Within DFT-r2SCAN, the Σ5 (310)[001] symmetric tilt grain boundary in bcc Mo is found to have a shortest Mo-Mo distance of 2.53 Å.